First-principles data

- TaV$_2$MoSe$_6$ (space group R3, rhombohedral), at 5 GPa: DFT (r2SCAN) (remark: doubtful; without LO-TO splitting) highest phonon wavenumber at q = 0 (without LO–TO splitting) 278 cm⁻¹
- indium nitride (InN) (space group F-43m, cubic): r²SCANh theoretical band-gap energy 0.5 eV [experiment: band gap 0.61 eV (zincblende, direct)]